First-principles data

- a-SiO₂ slab with 4.1 surface OH per nm², reaction [C4H9O3P]H* + Mo(NtBu)2(NMe2)2 → [C4H9O3P]Mo(NtBu)2(NMe2)* + HNMe2 (Mo(NtBu)2(NMe2)2 = bis(tert-butylimido)bis(dimethylamido)molybdenum) at a full inhibitor layer of butylphosphonic acid (bound by BuPO3H2 + OH* → PC4H10O3* + H2O; 3.4 per nm²), less one molecule per cell,, cell footprint 1.45 nm², gas pressure set to 10 Pa: transition-state theory on rev-vdW-DF2//r²SCAN+rVV10 (remark: not checked against measurements; a lower path may exist; from a constrained structure, not a true saddle; one patch of a glass that a learned potential made; the slab has a lower form; the top may be a constrained point on the way into the layer; with estimated vibrations) activation energy of the reaction from the adsorbed state, from the local Arrhenius slope at 250 °C 0.46 eV, log10 of the first-order rate constant for reaction of the adsorbed species, in s⁻¹, at 250 °C 3.4, log10 of the reaction probability at 250 °C -8.2